AlN:In,La (16.7 and 16.7 cat%, respectively), layered hexagonal structure with the layers fixed flat, stress-free, one quasi-random Al32In8La8N48 cell / r2SCAN meta-GGA (remark: not checked against measurements) / energy relative to the wurtzite phase: 328.7 meV per formula unit
ZnO:Al with compensating cation vacancies, layered hexagonal with the layers fixed flat, cation-site fractions 4.17% Al and 2.08% vacant, stress-free, one quasi-random Zn45Al2O48 cell / r2SCAN meta-GGA (remark: not checked against measurements) / energy relative to the wurtzite phase: 104.4 meV per formula unit